formula  space group  functional  result
C₈H₅ClN₂O₂  P2₁/c, monoclinic  r2SCAN+rVV10  average net Bader charge per C atom 0.33 e; average net Bader charge per H atom 0.29 e; average net Bader charge per O atom -0.99 e; average net Bader charge per N atom -0.95 e; average net Bader charge per Cl atom -0.26 e
Na₂Hf₂SnSe₆  C2/m, monoclinic  r2SCAN+rVV10  average net Bader charge per Na atom 0.86 e; average net Bader charge per Hf atom 2.10 e; average net Bader charge per Sn atom 0.98 e; average net Bader charge per Se atom -1.15 e
NaLaCd₂O₄  I4/mmm, tetragonal  r²SCAN  average net Bader charge per Na atom 0.86 e; average net Bader charge per La atom 2.06 e; average net Bader charge per Cd atom 1.20 e; average net Bader charge per O atom -1.33 e
Ni₁₅SnSb₄  P4/mmm, tetragonal  r²SCAN  average net Bader charge per Ni atom -0.12 e; average net Bader charge per Sn atom 0.56 e; average net Bader charge per Sb atom 0.31 e
CsRbGa₂Cl₈  R-3, rhombohedral  r2SCAN+rVV10  average net Bader charge per Cs atom 0.89 e; average net Bader charge per Rb atom 0.89 e; average net Bader charge per Ga atom 1.65 e; average net Bader charge per Cl atom -0.63 e
La₄NiZn  F-43m, cubic  r²SCAN  average net Bader charge per La atom 0.67 e; average net Bader charge per Ni atom -1.62 e; average net Bader charge per Zn atom -1.04 e
C₁₈H₁₀Ca₂CuO₁₄  P-1, triclinic  r2SCAN+rVV10  average net Bader charge per Ca atom 1.69 e; average net Bader charge per Cu atom 1.23 e; average net Bader charge per H atom 0.31 e; average net Bader charge per C atom 0.56 e; average net Bader charge per O atom -1.27 e
Ti₂CoNi₉  P4/mmm, tetragonal  r²SCAN  average net Bader charge per Ti atom 1.45 e; average net Bader charge per Co atom 0.27 e; average net Bader charge per Ni atom -0.35 e
GaSnON  Pca21  r2SCAN+rVV10  average net Bader charge per Ga atom 1.71 e; average net Bader charge per Sn atom 1.28 e; average net Bader charge per O atom -1.35 e; average net Bader charge per N atom -1.65 e
Ta₂V₃Mn  R-3m, rhombohedral  r²SCAN  average net Bader charge per Ta atom 0.39 e; average net Bader charge per V atom 0.16 e; average net Bader charge per Mn atom -1.27 e
Sc₂Ni₄Zn₃  Cmce, orthorhombic  r²SCAN  average net Bader charge per Sc atom 1.57 e; average net Bader charge per Ni atom -0.67 e; average net Bader charge per Zn atom -0.15 e
Ce₂Pb₃Bi₃  Pmmm, orthorhombic  r2SCAN+rVV10  average net Bader charge per Ce atom 1.38 e; average net Bader charge per Pb atom -0.28 e; average net Bader charge per Bi atom -0.64 e
Li₄Pa₃PuSe₈  R-3m, rhombohedral  r²SCAN  average net Bader charge per Li atom 0.91 e; average net Bader charge per Pa atom 1.87 e; average net Bader charge per Pu atom 1.52 e; average net Bader charge per Se atom -1.34 e
TiVWCr  F-43m, cubic  r²SCAN  average net Bader charge per Ti atom 1.14 e; average net Bader charge per V atom 0.43 e; average net Bader charge per W atom -1.34 e; average net Bader charge per Cr atom -0.23 e
Ca₂Pt₆AlB  R-3m, rhombohedral  r²SCAN  average net Bader charge per Ca atom 1.45 e; average net Bader charge per Pt atom -0.88 e; average net Bader charge per Al atom 2.05 e; average net Bader charge per B atom 0.35 e
ThCr2Si2-type SrPd2Sb2  I4/mmm  r²SCAN  average net Bader charge per Sr atom 1.44 e; average net Bader charge per Pd atom -0.56 e; average net Bader charge per Sb atom -0.16 e
chalcopyrite CdSnAs2  I-42d  r2SCAN+rVV10  average net Bader charge per Cd atom 0.56 e; average net Bader charge per Sn atom 0.84 e; average net Bader charge per As atom -0.70 e
ScRh₃Zn₂  P-3m1, trigonal  r²SCAN  average net Bader charge per Sc atom 1.58 e; average net Bader charge per Rh atom -0.76 e; average net Bader charge per Zn atom 0.35 e
MnPdAs₆  C2/m, monoclinic  r²SCAN  average net Bader charge per Mn atom 0.77 e; average net Bader charge per Pd atom -0.11 e; average net Bader charge per As atom -0.11 e
Mg2NiSn2  C2/m  r²SCAN  average net Bader charge per Mg atom 1.55 e; average net Bader charge per Ni atom -1.22 e; average net Bader charge per Sn atom -0.94 e
V5Ge  Cmmm  r²SCAN  average net Bader charge per V atom 0.25 e; average net Bader charge per Ge atom -1.26 e
LaRuZn₂  Pnma, orthorhombic  r²SCAN  average net Bader charge per La atom 1.31 e; average net Bader charge per Ru atom -1.02 e; average net Bader charge per Zn atom -0.15 e
La4Bi3Se  P2/c  r2SCAN+rVV10  average net Bader charge per La atom 1.56 e; average net Bader charge per Bi atom -1.59 e; average net Bader charge per Se atom -1.45 e
Rb₂CuI₂Cl₂  Cmce, orthorhombic  r2SCAN+U+rVV10  average net Bader charge per Rb atom 0.84 e; average net Bader charge per Cu atom 0.81 e; average net Bader charge per I atom -0.57 e; average net Bader charge per Cl atom -0.68 e
YAgSe₂  Cm, monoclinic  r²SCAN  average net Bader charge per Ag atom 0.35 e; average net Bader charge per Y atom 1.98 e; average net Bader charge per Se atom -1.16 e
Sr₂Ir₄Ga₃Sn  P-4m2, tetragonal  r²SCAN  average net Bader charge per Sr atom 1.42 e; average net Bader charge per Ir atom -1.22 e; average net Bader charge per Ga atom 0.46 e; average net Bader charge per Sn atom 0.65 e
CrFe₂Ir₉  P4/mmm, tetragonal  r²SCAN  average net Bader charge per Cr atom 1.16 e; average net Bader charge per Fe atom 0.90 e; average net Bader charge per Ir atom -0.33 e
C₁₃H₁₃N₃OS  P2₁, monoclinic  r2SCAN+rVV10  average net Bader charge per C atom 0.16 e; average net Bader charge per H atom 0.16 e; average net Bader charge per O atom -1.20 e; average net Bader charge per N atom -1.00 e; average net Bader charge per S atom -0.06 e
YMnPd₆  P4/mmm, tetragonal  r²SCAN  average net Bader charge per Y atom 1.74 e; average net Bader charge per Mn atom 0.97 e; average net Bader charge per Pd atom -0.45 e
Ba₁₆Pt₃Au₅  Cm, monoclinic  r²SCAN  average net Bader charge per Ba atom 0.88 e; average net Bader charge per Pt atom -1.88 e; average net Bader charge per Au atom -1.68 e
V₁₂AlSn₂Sb  Pmmm, orthorhombic  r²SCAN  average net Bader charge per V atom 0.34 e; average net Bader charge per Al atom -0.17 e; average net Bader charge per Sn atom -1.26 e; average net Bader charge per Sb atom -1.37 e
Ba₂AcPaN₄  P2/m, monoclinic  r²SCAN  average net Bader charge per Ba atom 1.33 e; average net Bader charge per Ac atom 1.95 e; average net Bader charge per Pa atom 2.47 e; average net Bader charge per N atom -1.77 e